Simulation summary

The reaction Si-O + CH3OH → Si-OCH3 + H-O of one molecule with one Si-O bond in organosilica glass (SiCOH) with Si:CH3 = 3:2 (model composition Si27C18O45H54) (at one 1.63 Å bond picked for a low transition state, with the attacked Si bonded to 4 O, and the leaving O to 2 Si at an angle of 134° to the bond) was studied in r2SCAN+rVV10 (remark: this method missed its lab check on reaction energies; the glass is a bond-switching model), where its reaction free energy ΔG (T = 25 °C, p = 1 bar for each gas) equals 0.06 eV, its reaction free energy ΔG (T = 400 °C, p = 1 bar for each gas) equals 0.67 eV and its reaction free energy ΔG (T = 900 °C, p = 1 bar for each gas) equals 1.44 eV.
The reaction Si-N + H2O → Si-OH + H-N of one molecule with one Si-N bond in silicon-rich a-SiN:H ([H] = 13 at.%, cell composition Si52N56H16) (at one 1.75 Å bond picked for a low transition state, with the attacked Si bonded to 3 N and 1 Si, and the leaving N to 1 H and 2 Si at angles of 109° and 123° to the bond) was studied in r2SCAN+rVV10 (remark: this method missed its lab check on reaction energies; the glass is a bond-switching model; the attacked bond doesn't fully break), where its reaction free energy ΔG (T = 25 °C, p = 1 bar for each gas) equals -0.54 eV, its reaction free energy ΔG (T = 400 °C, p = 1 bar for each gas) equals 0.08 eV and its reaction free energy ΔG (T = 900 °C, p = 1 bar for each gas) equals 0.88 eV.